We ran PBE0-D3(BJ)/SMD//B3LYP-D4 with no outer waters and a literature proton hydration energy on the aqueous equilibrium [Y(C2HO4)(H2O)6]²⁺ + H2O ⇌ [Y(C2O4)(H2O)7]⁺ + H⁺ (ligand, in any protonation state: oxalate) (remark: the same calculation in ωB97M-V/SMD missed its lab check; the method's mean absolute error on like measurements is 4.1 log units) and found that its acid dissociation constant (pKa) at 25 °C is 3.5.